Simulation summary

Within rev-vdW-DF2, the band of the bend of OH bonded to Si (mixed with the Si-O stretch of OH bonded to Si; 3 modes per cell) at the reacting site after the step O-HfCl3* + O → O-HfOCl2* + Cl (earlier: HfCl4 binds at O-H and loses Cl as HCl) on Q³ α-cristobalite SiO2(101) surface (4.9 SiOH nm⁻²) (1.6 nm² cell) (remark: not checked against measurements; the product may have lower forms) is found to have an out-of-plane IR intensity per cell of 210 km/mol.

Within DFT-PBEsol, the band of the symmetric N-H stretch of NH2 bonded to Hf (the lower in wavenumber of 2 such; one mode per cell) at the reacting site after the step N-H* + N-Hf(NH2)3* → (N)2Hf(NH2)2* + NH3 (earlier: HfCl4 binds at N-H and loses Cl as HCl, then NH3 replaces the grafted group's Cl with NH2, releasing HCl (three times)) on β-Si3N4(0001) with NH2 and NH coverages of 6.0 and 6.0 nm⁻² (1.5 nm² cell) (remark: not checked against measurements; the product may have lower forms; rough, from few k-points) is found to have an IR intensity per cell summed over both in-plane directions of 5.7 km/mol.